Relaxed structures from a DFT study of interstitial Ni in Ge (Fd-3m); at the measured lattice

They can include metastable forms, forms that only their symmetry keeps from distorting, and reference structures, such as a clean host or a free molecule. Many lattices were held, and may come from another functional. Learned potentials proposed many of the starting structures, and made any amorphous part.

A supercell with the defect (216 Ge and 1 Ni atoms), relaxed in r2SCAN:
217
Lattice="-16.9712 0.0001 0 -0.0001 16.9732 0 0 0 -16.9735" pbc="T T T"
Ge -16.29 0.703 -16.288
Ge -4.952 0.706 -16.263
Ge -13.438 3.534 -16.265
Ge -7.775 3.539 -16.265
Ge -2.125 3.536 -16.266
Ge -16.268 6.358 -16.269
Ge -10.608 6.363 -16.264
Ge -4.949 6.366 -16.266
Ge -13.443 9.177 -16.27
Ge -7.78 9.191 -16.266
Ge -2.121 9.194 -16.269
Ge -16.253 12.032 -16.254
Ge -10.613 11.998 -16.289
Ge -4.956 12.019 -16.269
Ge -7.78 14.849 -16.265
Ge -2.138 14.844 -16.271
Ge -13.428 14.86 -16.323
Ge -10.595 0.719 -16.25
Ge -6.36 2.127 -14.851
Ge -0.71 2.122 -14.854
Ge -14.85 4.951 -14.853
Ge -9.188 4.955 -14.852
Ge -3.538 4.951 -14.853
Ge -12.02 7.779 -14.85
Ge -6.364 7.778 -14.853
Ge -0.714 7.77 -14.857
Ge -14.852 10.587 -14.854
Ge -9.193 10.607 -14.854
Ge -3.544 10.602 -14.858
Ge -11.967 13.432 -14.861
Ge -6.363 13.437 -14.853
Ge -0.727 13.435 -14.855
Ge -14.854 16.319 -14.863
Ge -3.535 16.267 -14.851
Ge -12.015 2.136 -14.845
Ge -9.177 16.273 -14.845
Ni -14.145 14.134 -14.146
Ge -13.435 0.726 -13.435
Ge -7.77 0.714 -13.432
Ge -2.122 0.709 -13.435
Ge -16.265 3.535 -13.439
Ge -10.6 3.544 -13.432
Ge -4.95 3.538 -13.436
Ge -13.436 6.363 -13.436
Ge -7.777 6.364 -13.436
Ge -2.126 6.361 -13.437
Ge -16.271 9.177 -13.443
Ge -10.604 9.192 -13.435
Ge -4.954 9.19 -13.437
Ge -13.431 11.962 -13.424
Ge -7.78 12.022 -13.439
Ge -2.137 12.016 -13.444
Ge -16.321 14.855 -13.426
Ge -10.587 14.852 -13.435
Ge -4.951 14.851 -13.436
Ge -14.842 2.137 -12.019
Ge -9.194 2.121 -12.021
Ge -3.535 2.125 -12.023
Ge -6.365 4.949 -12.023
Ge -12.017 4.956 -12.02
Ge -0.706 4.952 -12.026
Ge -14.847 7.78 -12.024
Ge -9.189 7.779 -12.023
Ge -3.539 7.777 -12.024
Ge -11.994 10.611 -11.998
Ge -6.363 10.61 -12.026
Ge -0.719 10.597 -12.04
Ge -14.859 13.428 -11.965
Ge -9.176 13.444 -12.018
Ge -3.534 13.44 -12.024
Ge -12.032 16.254 -12.035
Ge -6.358 16.27 -12.02
Ge -0.703 16.293 -12
Ge -16.247 0.719 -10.596
Ge -10.617 0.697 -10.617
Ge -4.948 0.71 -10.605
Ge -13.432 3.544 -10.601
Ge -7.781 3.534 -10.606
Ge -2.12 3.537 -10.608
Ge -16.263 6.364 -10.608
Ge -10.605 6.367 -10.605
Ge -4.953 6.362 -10.607
Ge -13.435 9.194 -10.606
Ge -7.778 9.195 -10.608
Ge -2.127 9.189 -10.609
Ge -16.291 11.997 -10.609
Ge -10.594 12.039 -10.594
Ge -4.951 12.024 -10.609
Ge -13.435 14.853 -10.587
Ge -7.77 14.855 -10.601
Ge -2.12 14.853 -10.607
Ge -12.018 2.12 -9.197
Ge -6.363 2.123 -9.194
Ge -0.705 2.127 -9.19
Ge -14.848 4.955 -9.191
Ge -9.191 4.951 -9.193
Ge -3.535 4.951 -9.195
Ge -12.019 7.78 -9.193
Ge -6.364 7.781 -9.195
Ge -0.706 7.779 -9.197
Ge -14.851 10.606 -9.196
Ge -9.187 10.61 -9.189
Ge -3.536 10.609 -9.197
Ge -12.015 13.445 -9.179
Ge -6.359 13.439 -9.191
Ge -0.71 13.437 -9.196
Ge -14.842 16.273 -9.179
Ge -9.194 16.269 -9.197
Ge -3.534 16.268 -9.193
Ge -13.432 0.714 -7.769
Ge -7.782 0.708 -7.781
Ge -2.12 0.706 -7.778
Ge -16.263 3.54 -7.775
Ge -10.607 3.533 -7.781
Ge -4.95 3.536 -7.778
Ge -13.435 6.366 -7.777
Ge -7.779 6.365 -7.778
Ge -2.122 6.364 -7.779
Ge -16.265 9.19 -7.779
Ge -10.608 9.195 -7.778
Ge -4.951 9.193 -7.779
Ge -13.438 12.022 -7.779
Ge -7.774 12.023 -7.775
Ge -2.125 12.022 -7.779
Ge -16.265 14.849 -7.779
Ge -10.6 14.855 -7.769
Ge -4.949 14.852 -7.778
Ge -14.848 2.127 -6.362
Ge -9.191 2.123 -6.365
Ge -3.534 2.122 -6.366
Ge -12.02 4.95 -6.369
Ge -6.363 4.952 -6.365
Ge -0.707 4.954 -6.363
Ge -14.85 7.778 -6.366
Ge -9.192 7.781 -6.366
Ge -3.535 7.78 -6.367
Ge -12.022 10.61 -6.365
Ge -6.361 10.609 -6.363
Ge -0.709 10.606 -6.37
Ge -14.85 13.437 -6.365
Ge -9.187 13.439 -6.362
Ge -3.538 13.437 -6.366
Ge -12.017 16.27 -6.36
Ge -6.365 16.267 -6.369
Ge -0.706 16.265 -6.365
Ge -16.263 0.706 -4.95
Ge -4.954 0.707 -4.953
Ge -10.608 6.362 -4.953
Ge -4.951 6.364 -4.95
Ge -13.437 9.19 -4.953
Ge -2.123 9.192 -4.951
Ge -16.268 12.018 -4.956
Ge -2.127 14.85 -4.954
Ge -10.605 0.709 -4.946
Ge -13.435 3.539 -4.95
Ge -7.779 3.536 -4.949
Ge -2.122 3.535 -4.95
Ge -16.265 6.366 -4.947
Ge -7.78 9.194 -4.95
Ge -10.608 12.024 -4.95
Ge -4.949 12.021 -4.947
Ge -13.436 14.852 -4.95
Ge -7.776 14.852 -4.949
Ge -12.02 2.126 -3.538
Ge -6.364 2.122 -3.537
Ge -0.706 2.12 -3.537
Ge -14.85 4.95 -3.538
Ge -9.192 4.952 -3.536
Ge -3.535 4.95 -3.537
Ge -12.022 7.776 -3.541
Ge -6.364 7.78 -3.537
Ge -0.707 7.783 -3.535
Ge -14.853 10.603 -3.546
Ge -9.194 10.609 -3.537
Ge -3.533 10.608 -3.535
Ge -12.02 13.44 -3.536
Ge -6.364 13.437 -3.538
Ge -0.714 13.433 -3.547
Ge -14.847 16.267 -3.536
Ge -9.189 16.267 -3.537
Ge -3.54 16.266 -3.541
Ge -13.434 0.71 -2.121
Ge -7.778 0.706 -2.119
Ge -2.127 0.705 -2.126
Ge -16.266 3.535 -2.123
Ge -10.608 3.537 -2.119
Ge -4.95 3.535 -2.121
Ge -13.437 6.36 -2.124
Ge -7.78 6.365 -2.121
Ge -2.123 6.364 -2.122
Ge -16.267 9.195 -2.119
Ge -10.61 9.188 -2.125
Ge -4.951 9.192 -2.122
Ge -13.443 12.017 -2.136
Ge -7.78 12.022 -2.122
Ge -2.12 12.02 -2.119
Ge -16.271 14.844 -2.137
Ge -10.605 14.852 -2.12
Ge -4.955 14.85 -2.124
Ge -14.851 2.12 -0.709
Ge -9.187 2.127 -0.707
Ge -3.536 2.12 -0.708
Ge -0.709 4.948 -0.711
Ge -12.023 4.951 -0.707
Ge -6.361 4.954 -0.709
Ge -14.854 7.771 -0.715
Ge -9.194 7.779 -0.707
Ge -3.534 7.781 -0.71
Ge -12.038 10.596 -0.719
Ge -6.367 10.606 -0.711
Ge -0.698 10.618 -0.699
Ge -14.853 13.435 -0.729
Ge -9.194 13.436 -0.709
Ge -3.544 13.433 -0.715
Ge -11.995 16.292 -0.706
Ge -6.364 16.265 -0.707
Ge -0.719 16.25 -0.72
